When electron carriers in Cs2NaAl3F12 [R-3m, No. 166] is calculated with r2SCAN + SOC, the highest power factor over relaxation time (300 K) is 2.9 ×10¹⁰ W/(m K² s), the highest power factor over relaxation time (600 K) is 8.2 ×10¹⁰ W/(m K² s) and the highest power factor over relaxation time (900 K) is 15 ×10¹⁰ W/(m K² s).
We ran HSE06 + SOC on electrons in Ge2TeSe [Pm] and found that its Seebeck coefficient at 300 K (doping 1e+18 per cm³) is -306 μV/K, its Seebeck coefficient at 300 K (doping 1e+19 per cm³) is -197 μV/K and its Seebeck coefficient at 300 K (doping 1e+20 per cm³) is -75 μV/K.
When NiIn2Se4 [P1] (at 300 K) is calculated with r2SCAN+rVV10, the frequency below which heat is carried in 100 nm grains (50%) is 39 cm-1 and the frequency below which heat is carried in 100 nm grains (90%) is 73 cm-1.
When MgGaO(BO3) [Pnma] (at 600 K) is calculated with r2SCAN, the frequency below which heat is carried (50%) is 83 cm-1 and the frequency below which heat is carried (90%) is 315 cm-1.
We ran r2SCAN+rVV10 on PtGeSeS2 [C2/m, No. 12] and found that its mean on site force constant (Pt) is 238 N/m, its mean on site force constant (Ge) is 239 N/m, its mean on site force constant (Se) is 182 N/m and its mean on site force constant (S) is 167 N/m.
We ran r2SCAN+rVV10 on Cu2ZnSnTe2Se2 [C2] (at 300 K) and found that its lattice thermal conductivity is 6.9 W/(m K), its isotopically pure lattice thermal conductivity is 7.0 W/(m K), its lattice thermal conductivity in 100 nm grains is 3.3 W/(m K), its lattice thermal diffusivity is 4.4 mm²/s, its isochoric heat capacity is 1.57 MJ/(m³ K) and its heat capacity weighted anharmonic linewidth percent of frequency is 1.9.
When electron carriers in PtSO4 [P42/m, No. 84] is calculated with r2SCAN + SOC (remark: The electrons are so heavy that they may hop rather than move in bands, which the calculation assumes), the Seebeck coefficient at 900 K (doping 1e+18 per cm³) is -850 μV/K, the Seebeck coefficient at 900 K (doping 1e+19 per cm³) is -651 μV/K, the Seebeck coefficient at 900 K (doping 1e+20 per cm³) is -453 μV/K and the Seebeck coefficient at 900 K (doping 1e+21 per cm³) is -253 μV/K.
When PbTe2 [Pa-3, No. 205] is calculated with r2SCAN+rVV10, the vibrational free energy (50 K) is 11 meV/atom, the vibrational free energy (100 K) is -1 meV/atom, the vibrational free energy (200 K) is -41 meV/atom, the vibrational free energy (298 K) is -93 meV/atom, the vibrational free energy (600 K) is -296 meV/atom and the vibrational free energy (1000 K) is -626 meV/atom.
When Mn3OF5 [C2/m, No. 12] is calculated with r2SCAN+U, the vibrational free energy (50 K) is 50 meV/atom, the vibrational free energy (100 K) is 48 meV/atom, the vibrational free energy (200 K) is 36 meV/atom, the vibrational free energy (298 K) is 16 meV/atom, the vibrational free energy (600 K) is -87 meV/atom and the vibrational free energy (1000 K) is -281 meV/atom.
When SrZrTeO6 [P-31c, No. 163] is calculated with r2SCAN, the rms displacement at 298 K (Sr, c) is 0.080 Å, the rms displacement at 298 K (Sr, perpendicular to c) is 0.099 Å, the rms displacement at 298 K (Zr, c) is 0.111 Å, the rms displacement at 298 K (Zr, perpendicular to c) is 0.068 Å, the rms displacement at 298 K (Te, c) is 0.078 Å and the rms displacement at 298 K (Te, perpendicular to c) is 0.065 Å.
We ran HSE06 + SOC on holes in MoSeS [P-3m1] and found that its Seebeck coefficient at 300 K (doping 1e+18 per cm³) is 481 μV/K, its Seebeck coefficient at 300 K (doping 1e+19 per cm³) is 286 μV/K, its Seebeck coefficient at 300 K (doping 1e+20 per cm³) is 115 μV/K and its Seebeck coefficient at 300 K (doping 1e+21 per cm³) is 18 μV/K.
When Hf2N2Se [P63/mmc, No. 194] (at 600 K) is calculated with r2SCAN, the median free path (heat carriers) is 17 nm, the median speed (heat carriers) is 2.4 km/s and the median lifetime (heat carriers) is 7.7 ps.
We ran r2SCAN + SOC on electron carriers in RbNdSe2 [R-3m, No. 166] and found that its Seebeck coefficient at 600 K (doping 1e+18 per cm³) is -624 μV/K, its Seebeck coefficient at 600 K (doping 1e+19 per cm³) is -426 μV/K, its Seebeck coefficient at 600 K (doping 1e+20 per cm³) is -234 μV/K and its Seebeck coefficient at 600 K (doping 1e+21 per cm³) is -83 μV/K.
We ran r2SCAN and r2SCAN+rVV10 on BaSr2As4 [Fdd2, No. 43] and found that its electronic permittivity is 9.79, its ionic permittivity is 6.10, its refractive index is 3.13, its birefringence is 0.642, its reflectance below the gap is 0.266 and its electronic polarisability is 37.1 Å³ per formula unit.
When Zn2GaSbO6 [R3, No. 146] is calculated with r2SCAN, the strongest infrared line is 420 cm-1, the strongest infrared line's intensity is 2451 km/mol, the total infrared intensity is 6901 km/mol and the highest polar longitudinal frequency is 725 cm-1.
We ran HSE06 on Ti3Ni4Bi4 [I-42m, No. 121] and found that its electronic permittivity is 22.1, its refractive index is 4.70, its birefringence is 0.062, its reflectance below the gap is 0.421 and its electronic polarisability is 45.0 Å³ per formula unit.
We ran r2SCAN on YScS3 [Pnma] and found that its mean phonon frequency (Y) is 133 cm-1, its mean phonon frequency (Sc) is 207 cm-1 and its mean phonon frequency (S) is 236 cm-1.
When p-type carriers in AgAlSnS4 [Imma, No. 74] is calculated with r2SCAN + SOC (remark: The undoped crystal's own electrons and holes change the coefficient by 10 μV/K or more up to 10¹⁹ per cm³ at 900 K, and the second set's often at heavier doping and lower temperature too. Those values hang on the gap, and on giving electrons and holes the same relaxation time. r2SCAN usually makes a gap too narrow. HSE06 gives these bands a gap of 1.41 eV), the Seebeck coefficient at 900 K (doping 1e+18 per cm³) is 121 μV/K, the Seebeck coefficient at 900 K (doping 1e+19 per cm³) is 575 μV/K, the Seebeck coefficient at 900 K (doping 1e+20 per cm³) is 398 μV/K and the Seebeck coefficient at 900 K (doping 1e+21 per cm³) is 204 μV/K.
We ran r2SCAN+U on Fe2P2O7 [P-1, No. 2] and found that its nearest neighbours (P–O) is 1.52 Å and its nearest neighbours (Fe–O) is 2.00 Å.
When electrons in defect chalcopyrite CdAl2S4 [I-4] is calculated with r2SCAN + SOC, the Seebeck coefficient at 900 K (doping 1e+18 per cm³) is -484 μV/K, the Seebeck coefficient at 900 K (doping 1e+19 per cm³) is -289 μV/K and the Seebeck coefficient at 900 K (doping 1e+20 per cm³) is -123 μV/K.
When electrons in scheelite-type BaWO4 [I41/a] is calculated with HSE06 + SOC, the Seebeck coefficient at 300 K (doping 1e+18 per cm³) is -678 μV/K, the Seebeck coefficient at 300 K (doping 1e+19 per cm³) is -481 μV/K, the Seebeck coefficient at 300 K (doping 1e+20 per cm³) is -289 μV/K and the Seebeck coefficient at 300 K (doping 1e+21 per cm³) is -133 μV/K.
We ran HSE06 + SOC on p-type carriers in YCuW2O8 [P-1, No. 2] and found that its Seebeck coefficient at 600 K (doping 1e+18 per cm³) is 737 μV/K, its Seebeck coefficient at 600 K (doping 1e+19 per cm³) is 539 μV/K, its Seebeck coefficient at 600 K (doping 1e+20 per cm³) is 342 μV/K and its Seebeck coefficient at 600 K (doping 1e+21 per cm³) is 154 μV/K.
We ran r2SCAN on ZrAl8C7 [R-3m] and found that its thermal pressure at 300 K (a) is 2.8 MPa/K, its thermal pressure at 300 K (b) is 2.8 MPa/K and its thermal pressure at 300 K (c) is 3.6 MPa/K.
When Ag3Sc3ZrS8 [R-3m, No. 166] is calculated with r2SCAN, the highest polar longitudinal frequency is 357 cm-1.